{"formula": "BaSr2O3", "sg": "Immm", "case": "(100) surface, 7.4 Å film", "xc": "HISS", "computed bandgap [eV]": 3.23}
{"formula": "(110) FePtTi2 surface", "sg": "P4/mmm", "case": "6.0 Å thick layer", "xc": "DFT (r2SCAN)", "mean distance to the closest neighbouring atom [angstrom]": 2.536, "film thickness measured between the outermost atomic centers [angstrom]": 4.307, "closest atom–atom distance [angstrom]": 2.404}
{"formula": "Mg14SnY", "sg": "P-6m2", "case": "neutral vacant Mg site (next to 10 Mg and 2 Y), 32 atoms per supercell", "xc": "DFT (r2SCAN)", "density of states within about 0.4 eV of the Fermi energy [states/eV per atom]": 0.495}
{"formula": "FGaSe", "sg": "Pnnm", "case": "ultrathin sheet, 1L", "xc": "HSE06+D3", "computed minimum direct energy gap [eV]": 4.201}
{"formula": "BrCl5Rb2Zr", "sg": "I4mm", "xc": "B3PW91", "remark": "doubtful: it includes the strain energy of another functional's geometry", "energy relative to the composition-weighted average of Rb2ZrBr6 and Rb2ZrCl6 in their Fm-3m forms [meV/atom]": 0.968}
{"formula": "ordered MoSe1.5Te0.5", "sg": "P2/m", "case": "ultrathin sheet, 1L", "xc": "r²SCAN+D3(BJ)", "cleaving energy [J/m^2]": 0.44}
{"formula": "(010) Al6Cu5Ni surface", "sg": "Cmmm", "case": "18.5 Å thick layer", "xc": "DFT (PBEsol)", "remark": "doubtful: the k-mesh, or the interpolation on it, may be too coarse", "work function φ [eV]": 4.63}
{"formula": "InN3ScY", "sg": "Pmmn", "case": "In-site Pb, 1/8 substitution", "xc": "SCAN+rVV10", "remark": "doubtful: it includes the strain energy of another functional's geometry", "substitutional energy [eV]": 2.51}